We ran DFT-r2SCAN on PtAu2 (C2/m) (+1.2% uniaxial strain along [100]) and found that its a is 9.182 Å, its cell parameter along the b axis is 3.997 Å, its cell parameter along the c axis is 5.794 Å, its D_calc is 19.50 g/cm³, its mean NN distance is 2.836 Å and its minimum first-shell distance around Au is 2.842 Å.
When ScCuSn (P63mc) (on the lattice of ScPtSn) is calculated with optPBE-vdW, the computed VBM–CBM gap is 0.00 eV.
When Zn2PtAg (P4/mmm) is calculated with r²SCAN+SOC, the volume is 14.9 Å³ per atom.
When HfAgGa2 (P4/mmm, #123) is calculated with DFT-PBEsol, the out-of-plane (c-axis) ρλ product is 10.25 10⁻¹⁶ Ω m².
We ran r²SCAN+rVV10 on SiC (P-6m2) (+0.5% uniaxial strain along [11-20]) and found that its minimum optical phonon frequency ω_min at the Γ point (imaginary modes negative) is 62.17 cm⁻¹, its lattice thermal conductivity at room temperature, averaged over x, y and z is 102.2 W/m·K, its lattice thermal conductivity perpendicular to the c axis at room temperature is 150.7 W/m·K, its lattice thermal conductivity parallel to c (300 K) is 5.299 W/m·K and its Tr(κL)/3 at room temperature with zero isotopic mass variance is 104.9 W/m·K. In the lab, unstrained SiC (6H, P63mc) shows a thermal conductivity of 4.9 W/(cm K) (298 K), a thermal conductivity of 490 W/(m K) (single crystal, in the basal plane, 300 K, high purity) and a thermal conductivity of 273 W/(m K) (single crystal, along c, 300 K, semi-insulating).
We ran DFT-r2SCAN on RhCu2In (I-4m2, #119) and found that its volume is 14.2 Å³ per atom.
When Au2CaSnSe2Te2 (C2, #5) is calculated with DFT-r2SCAN (remark: doubtful: the cells may differ in a second way, such as a distortion that only some of them made, so their differences needn't come from the stated change), the computed VBM–CBM gap is 1.56 eV.
When LaScPt2Zn (I-4m2, #119) (in the unit cell of SrScPt2Zn) is calculated with DFT-PBEsol, the out-of-plane (c-axis) ρλ product is 16.76 10⁻¹⁶ Ω m².
When W2ZnSe4 (Fd-3m, #227) is calculated with DFT-HSE06, the bulk modulus is 100 GPa.
We ran r²SCAN+D3(BJ) on YFClI (R3m, #160) (remark: without LO-TO splitting) and found that its top zone-centre optical mode is 342 cm⁻¹.
We ran MACE-MPA-0 (machine-learned potential) on B20 PtAl (P213) (+1.2% uniaxial strain along [111]) and found that its strain energy Es is 1.168 meV/atom and its uniaxial tensile stress (negative in compression) is 2.095 GPa.
We ran DFT-r2SCAN on cubic BaMoO3 (biaxially strained by +3.6% in the (001) plane, cell otherwise fixed) (remark: without LO-TO splitting) and found that its top zone-centre optical mode is 488 cm⁻¹.
When BiSbNb2O8 (Cm, #8) is calculated with DFT-HSE06, the enthalpy of formation is -2.10 eV atom⁻¹.
We ran r²SCAN+rVV10 on HfSn2Se6 (C2/m, #12) (in the unit cell of TiSn2Se6) (remark: without LO-TO splitting) and found that its top zone-centre optical mode is 249 cm⁻¹.
We ran DFT-PBEsol on Ga4In2PSb5 (P3m1, #156) (biaxially strained by +2.4% in the (11-20) plane, cell otherwise fixed) and found that its minimum optical phonon frequency ω_min at the Γ point (imaginary modes negative) is 26.38 cm⁻¹.
We ran DFT-r2SCAN on B3P2Sb (P-4m2, #115) (remark: without LO-TO splitting) and found that its top zone-centre optical mode is 760 cm⁻¹.